[HSE] monoclinic Ba2 S8 U3 (C2/m, no. 12): theoretical least direct gap = 2.15 eV
[r2SCAN+rVV10] Cs4AgAuSb2 (C2/m): volume = 40.5 Å³/atom
[r2SCAN+rVV10] triclinic Cl5 V1 (P-1, no. 2): bulk modulus = 15 GPa
[r2SCAN+rVV10] monoclinic Br12 Fr5 Sb2 (C2/m, no. 12), Mössbauer signal from 121Sb nuclei: isomer shift against InSb (Sb) = -7.26 mm/s, quadrupole coupling (Sb) = 0.50 mm/s, field gradient Vzz (Sb) = -1.14 ×10²¹ V/m², field gradient's asymmetry (Sb) = 0.15
[r2SCAN+rVV10] monoclinic C9H6Cu3O9 (P2_1/m, no. 11): effective density of valence states at 300 K = 1.6e+20 per cm³, distance to the next valence band of its spin = 0.00 eV, distance to the valence top of the other spin = 0.08 eV
[r²SCAN] monoclinic Al1 Ge3 Ni4 (Cm, no. 8): states at the Fermi level per eV per atom of its element (Ni 3d) = 0.55, states at the Fermi level per eV per atom of its element (Al 3p) = 0.19, states at the Fermi level per eV per atom of its element (Ge 4s) = 0.046, states at the Fermi level per eV per atom of its element (Ge 4p) = 0.31
[r2SCAN shifted to the HSE06 gap] orthorhombic Cu1 F5 Fr1 (Immm, no. 71): refractive index at 589 nm (along a) = 3.93, refractive index at 589 nm (along b) = 1.91, refractive index at 589 nm (along c) = 1.92
[r2SCAN+rVV10] rhombohedral Ni1 Ru3 Sb12 (R-3, no. 148): formation energy = -0.18 eV/atom
[r2SCAN+rVV10 shifted to the HSE06 gap] NaAg2SbS4 (I-42m): refractive index at 589 nm (across c) = 2.81, refractive index at 589 nm (along c) = 2.82
[r2SCAN+U] rhombohedral Ni2 O6 Sb1 Tm1 (R3, no. 146): electron density of states mass = 0.33 m_e, effective density of conduction states at 300 K = 4.8e+18 per cm³, distance to the next conduction band of its spin = 0.74 eV, distance to the conduction bottom of the other spin = 0.02 eV, hole mass = 6.8 m_e, hole density of states mass = 14 m_e
[r²SCAN] hexagonal Ir1 La6 Sn2 (P-62m, no. 189): plasma frequency = 1.29 eV, rms Fermi velocity = 1.40 ×10⁵ m/s, resistivity times mean free path = 46.1 ×10⁻¹⁶ Ω m², lowest plasma frequency = 1.20 eV, highest plasma frequency = 1.46 eV, resistivity times mean free path along best axis = 36.1 ×10⁻¹⁶ Ω m²
[r²SCAN] tetragonal Au2 Ba1 Sn1 Zn1 (I-4m2, no. 119): absorption of a small sphere in water (400 to 700 nm) = 22 μm²/μm³, absorption of a small sphere in water (700 to 1350 nm) = 4.5 μm²/μm³
[r²SCAN] orthorhombic Al3 Pt1 Zr3 (Cmcm, no. 63): resistivity times mean free path along worst axis = 46.0 ×10⁻¹⁶ Ω m²
[r²SCAN] orthorhombic Sb1 Ta2 V1 (Ama2, no. 40): states at the Fermi level = 0.36 per eV per atom
[r²SCAN] tetragonal Ca2 In2 La2 N1 (I4_1/amd, no. 141): reflectance (450 nm) = 55 %, reflectance (550 nm) = 54 %, reflectance (633 nm) = 52 %, reflectance (650 nm) = 51 %
[r²SCAN] monoclinic Cu2 Mg1 Y2 (C2/c, no. 15): mean Bader charge (Y) = 1.44 e, mean Bader charge (Mg) = 1.05 e, mean Bader charge (Cu) = -1.96 e
[r²SCAN] tetragonal Co1 Mn1 Si2 (P4/mmm, no. 123): states at the Fermi level = 0.15 per eV per atom
[r²SCAN] tetragonal Cr1 Mn3 Ni12 (P4/mmm, no. 123): plasma frequency = 4.36 eV, rms Fermi velocity = 3.84 ×10⁵ m/s, resistivity times mean free path = 11.4 ×10⁻¹⁶ Ω m², lowest plasma frequency = 4.07 eV, highest plasma frequency = 4.50 eV, resistivity times mean free path along best axis = 10.4 ×10⁻¹⁶ Ω m²
[r2SCAN+rVV10] triclinic C22H28Cd2Cl2N4O6 (P-1, no. 2): nearest neighbours (H–O) = 1.00 Å, nearest neighbours (N–H) = 1.03 Å, nearest neighbours (H–C) = 1.08 Å, nearest neighbours (C–O) = 1.26 Å, nearest neighbours (N–C) = 1.32 Å, nearest neighbours (N–Cd) = 2.26 Å
[r2SCAN+rVV10 shifted to the HSE06 gap] orthorhombic ordered RbNa0.5Li0.5O (Ibam, no. 72): refractive index at long wavelengths = 1.76, electronic permittivity = 3.08, refractive index at 589 nm = 1.79, birefringence at long wavelengths = 0.027, birefringence at 589 nm = 0.030, Abbe number = 27
[r²SCAN] orthorhombic Cu1 Ga5 Sc6 (Cmmm, no. 65): states at the Fermi level per eV per atom of its element (Sc 3d) = 0.82, states at the Fermi level per eV per atom of its element (Cu 3d) = 0.17, states at the Fermi level per eV per atom of its element (Ga 4s) = 0.022, states at the Fermi level per eV per atom of its element (Ga 4p) = 0.16
[r²SCAN] triclinic Na1 P2 S6 Yb1 (P-1, no. 2): electrons per atom (filled shells, Yb 5d) = 1.8, electrons per atom (filled shells, Yb 4f) = 13.3, band centre from the Fermi level (filled shells, Yb 4f) = -1.51 eV, electrons per atom (filled shells, P 3p) = 2.9, electrons per atom (filled shells, S 3p) = 4.6, band centre from the Fermi level (filled shells, S 3p) = -2.18 eV
[r2SCAN shifted to the HSE06 gap] CsLiP2O6 (Fdd2): refractive index at long wavelengths = 1.55, electronic permittivity = 2.41, refractive index at 589 nm = 1.56, birefringence at long wavelengths = 0.010, birefringence at 589 nm = 0.010, Abbe number = 80
[r²SCAN] orthorhombic Al6 W1 (Cmcm, no. 63): bulk modulus = 105 GPa